ωB97X-D3(BJ) run on the gas-phase abstraction Mo(PhEt)2 + CH3 → Mo(cyclo[C(CHCH3)CHCHCHCHCH])(PhEt) + CH4, PhEt: ethylbenzene finished: net atomic charge of Mo in the first product by Hirshfeld partitioning = 0.27 e, C-H distance (new bond, second product) = 1.10 angstrom, BO_Mayer(C–H) of the new bond in product 2 = 1.00, partial atomic charge of carbon in the second product (Hirshfeld method) = -0.17 e